Calculated properties

r2SCAN+rVV10 run on SnHgK2Te4 (#121) finished: average volume per atom = 33.8 A^3/atom